First-principles data

formula; system; functional; remark; result
H-saturated 4H-SiC(000-1) (one H on each topmost C) after 1.0 O/nm² of adsorption; removal of one surface atom as SiO(g), 0.98 nm^2 surface supercell; HSE06//r2SCAN+rVV10; "not checked against measurements; a rebuilt layer, which a real surface needn't reach; an upper bound; on the hexagonally stacked one of this polytype's two terraces"; energy cost of removal at the easiest site found, with any ligands abstracted from the surface 8.76 eV
clean RuAl(110) surface; ordered monolayer of the carboxylic acid C13H10O2 (R-COOH → RCOO* + ½ H2, R = biphenyl-4-yl), surface density 3.99 molecules per nm², 2 in each cell; rev-vdW-DF2; "this kind of calculation missed its lab check; r2SCAN+rVV10's magnetism here may be an artefact; such tilts were far too large"; mean tilt angle θ of the tails relative to the surface normal 12 °
GaP; defect pair of a H interstitial and a vacant P site, charge +1, spin 1/2, about Cs symmetry, nucleus: Ga with 4 P at 2.36 Å, 3.86 Å from the atom with the most spin; r2SCAN on HSE06 geometries; this charge is never the stable one; spin-up minus spin-down electron count in the atom's Voronoi cell 0.021 electrons
fluorinated α-Al2O3(0001), with 15.3 F per nm²; "ligand transfer F* + AlCl(CH3)2 → CH3* + AlFCl(CH3), which hands CH3 to a top Al atom (originally bonded to 3 O and 3 F; already with 1 CH3 in place of as many F), 1.37 nm² cell"; HSE06-D3(BJ)//r2SCAN+rVV10; "r2SCAN+rVV10 missed its lab check on barriers; a lower path may exist; a surface atom is also pulled from its site; other bonds change too; the product has a lower form"; overall activation energy with desorption included, taken as the largest climb from any state to a later one 2.39 eV
gaseous Cr(tBu-dad)2; from the crystal with space group P-1, 4 formula units per primitive cell; r2SCAN on an unrelaxed geometry taken from a crystal; -; "S = 0 state energy relative to S = 1 119 kJ/mol; S = 2 state energy relative to S = 1 144 kJ/mol"
amorphous In-Ga oxide (In:Ga = 2:1); "In atom (with a share of the trapped electrons; neighbours O at 2.05, 2.20, 2.28 and 2.52 Å; nearest metal In at 2.97 Å; 1.61 Å from the defect) at an O vacancy with one H 4.1 Å away (charge -1; as H on metal; the missing O was bonded to 1 In and 2 Ga; the metals nearest to the vacant site are In at 1.6 Å, In at 1.6 Å, In at 2.9 Å, In at 3.2 Å and Ga at 3.5 Å)"; r²SCAN; "not checked against measurements; a learned potential made the glass; metals trap two of the electrons, and in HSE06 such forms are almost never as stable as charge +1; without the cell's charged background, about 0.2 eV higher per unit of positive charge; with the core hole its sign may differ"; "initial-state In 1s core-level binding energy shift relative to the In average in the defect-free film 0.35 eV; In 1s binding energy shift in the initial-state approximation, relative to the same atom without the defect 0.25 eV"
amorphous In-Zn oxide (In:Zn = 2:1); "O atom (of a hydroxyl; neighbours Zn at 2.05 Å (which has 5 O), In at 2.20 Å (6 O); H at 0.969 Å; 0.97 Å from the defect) at interstitial H (charge +1; as a hydroxyl; nearest metals Zn at 2.4 Å, In at 2.6 Å, In at 2.8 Å, In at 2.8 Å and In at 3.4 Å), 1 eV broadening, energy scale calibrated to ZnO's measured peak"; LAK with a full core hole on r2SCAN geometries; "not checked against measurements; a learned potential made the glass; includes a lasting rearrangement of the glass"; "σ_peak (O K-edge absorption, 1st of 2 peaks) 1.03 Mb; X-ray absorption cross-section σ at the 2nd of 2 O K-edge peaks 0.95 Mb"
α-Sb2Te3; Cd dopant on a Sb site; DD-RSH-CAM + a hydrogenic model with r2SCAN's band mass; "an unsure finite-size correction; spin-orbit coupling matters here, and is left out; this method missed its lab check"; "(0/-) level relative to the valence band maximum 0.00 eV; (0/-) level's depth below the conduction band minimum 0.28 eV"
wurtzite CdSe; Pt interstitial; HSE; "a lower state may be missing; spin-orbit coupling matters here, and is left out; less sure for a partly filled d or f shell; a charge may not be stable; this method missed its lab check"; "(2+/+) level relative to the valence band maximum 0.38 eV; (2+/+) level's depth below the conduction band minimum 1.21 eV; (+/0) level relative to the valence band maximum 0.58 eV; (+/0) level's depth below the conduction band minimum 1.01 eV"
aqueous cleavage of the Si-N bond of Si(SiH3)3-NHSiH3 (a cluster model of silicon-rich nitride) by F⁻; with 3 extra explicit water molecules and 1 M etchant, via an associative route; LC-ωPBE-D3(BJ)/SMD//B3LYP-D4; "this method missed its lab check; the vibrations don't confirm a saddle; ωB97M-V's Si-N barriers are far below those from measured etch rates"; "Δ‡G at 25 °C (greatest increase from the reactants or any preceding local minimum) 82.9 kJ/mol; log10 of the reaction rate per bond in 1/s from the Eyring equation at 25 °C with 1 M etchant -1.7"
PtCl2(CO)2 + PH3 → PtH(PH2)Cl2(CO)2 (gas phase, oxidative addition); -; CCSD(T)//ωB97X-D3(BJ); "the same calculation in ωB97M-V missed its lab check on activation energies; its basis overbinds saddles with such heavy atoms, so the barrier is probably too low"; enthalpy barrier at 298 K with respect to the free reactants on the singlet potential energy surface 136.4 kJ/mol
single chlorine atom on the (110) face of copper; -; transition-state theory on r2SCAN+rVV10; this method missed its lab check on barriers; "site-to-site jump frequency per path along the easiest direction at 25 °C 1.6e+09 s⁻¹; site-to-site jump frequency per path along the easiest direction at 100 °C 7.4e+09 s⁻¹; site-to-site jump frequency per path along the easiest direction at 250 °C 4.3e+10 s⁻¹; site-to-site jump frequency per path along the easiest direction at 400 °C 1.1e+11 s⁻¹"
2H-MoSe2:I (P63/mmc, [I] = 6.7×10²⁰ cm⁻³, 2.08% of Se sites); neutral dopants periodically arranged in the layered bulk, cell fixed to the undoped r2SCAN+rVV10 one, spin-orbit interaction omitted; r2SCAN on r2SCAN+rVV10 geometries; the same calculation in HSE06 missed its lab check; computed shift in band-gap energy when the undoped host is given as many electrons, balanced by a uniform positive background charge -0.002 eV
clean Si(001)-2×1; "band of the rock of GeH3 bonded to Si (mixed with the motion of the slab's own bonds; 2 modes per cell) at the reacting site after the step GeH4(g) → GeH3* + H* (at the two atoms of one dimer (bare Si and bare Sn)), 2.4 nm² cell"; GGA-PBEsol; "not checked against measurements; the product may have lower forms; rough, from few k-points"; integrated IR absorption intensity per cell, summed over both in-plane polarisations 11 km/mol
low-cristobalite SiO2(101) (single-silanol coverage: 4.9 nm⁻²); "band of the O-H stretch of weakly hydrogen-bonded OH bonded to Si (the lower in wavenumber of 2 such; one mode per cell) at the reacting site before the step O-HfCl3* + glycol → O-HfCl2(OCH2CH2OH)* + HCl (earlier: HfCl4 binds at O-H and loses Cl as HCl), supercell cross-section 1.6 nm²"; r2SCAN+rVV10; "such values missed their lab check in r2SCAN+rVV10; rough for a hydrogen-bonded group"; anharmonic frequency (Morse estimate) 3509 cm^-1
hydroxylated m-HfO2(-111) surface with terminal OH, bridging OH and H2O coverages of 2.3, 2.3 and 2.3 nm⁻²; "surface Hf atom (bonded to 6 O, and to Cl of the adsorbate; 2.0 Å below the adsorbate-free surface's top heavy atom) beside intact adsorbed SiMe3Cl, adsorption density 0.76 nm⁻²"; HSE06 ΔSCF on r2SCAN+rVV10 geometries; "its lab check passed, but had no case like this; less sure for a transition metal in a compound"; Hf 4f7/2 chemical shift referenced to the substrate's own Hf 4f7/2 line 0.35 eV